Simulation summary

| Crystal | Space group | System | Functional | Remark | Workfunction [eV] | experiment |
|---|---|---|---|---|---|---|
| MgAg2Cu | I-4m2 | (100) surface, 9.8 Å film | r²SCAN+rVV10 | - | 4.04 | - |
| Zn3CuAu2Sc3(10-10) | P-62m, #189 | t_film = 12.2 Å | PBEsol | - | 3.74 | - |
| VTiAs(100) | P4/nmm, #129 | t_film = 10.6 Å | MS0 | - | 3.89 | - |
| Bi2AuMg6(10-10) | P-62m, #189 | t_film = 13.2 Å | HISS | doubtful | 3.78 | - |
| Zn5Cu4Ba2(001) | C2/m, #12 | t_film = 18.7 Å | GAM | - | 3.04 | - |
| Ni2RhNb(100) | Pmmn, #59 | t_film = 8.5 Å | r²SCAN | - | 4.99 | - |
| SnCe(10-10) | P6_3/mmc, #194 | t_film = 3.8 Å | HSE06 | - | 3.83 | - |
| Al5PtRh4(110) | P4/mmm, #123 | t_film = 8.3 Å | PBEsol | - | 4.84 | - |
| Pd3Rb2S4(010) | Fddd, #70 | t_film = 10.7 Å | PBEsol | - | 4.21 | - |
| ε-W2C(11-20) | - | t_film = 5.2 Å | BEEF-vdW | - | 4.21 | W2C (phase not stated): work function 3.8 eV |
| WNbO4(110) | I4_1md, #109 | t_film = 7.3 Å | HSE06 | - | 4.83 | - |
| V5Pd7 | C2/m | (100) surface, 4.1 Å film | PBEsol | doubtful | 4.64 | - |